a-InGaZnO4 cooled at a rate of 270 × 10¹² K/s, Ga atom (bonded to 5 O; 2.98 Å from the defect) at an O vacancy (charge +2; the missing O was bonded to 1 In and 2 Ga; nearest metals Ga at 2.1 Å, In at 2.2 Å, Ga at 2.4 Å, Zn at 3.0 Å and Ga at 3.0 Å); HSE06 on r2SCAN geometries (remark: such values missed their lab check; a learned potential made the glass; includes a lasting rearrangement of the glass); quadrupole coupling C_Q of ⁷¹Ga: 6.7 MHz